Calculated properties

With r2SCAN+rVV10, we obtain for the reaction O-H* + Mo(NMe2)4 → O-Mo(NMe2)3* + HNMe2 (Mo(NMe2)4 = tetrakis(dimethylamido)molybdenum) on Cu2O(100) with a bridging OH density of 5.6 nm⁻², as a model of the native oxide on Cu (slab cell with a surface area of 1.43 nm²) a final-state (FS) bond length of the new Mo–O bond of 1.91 Å.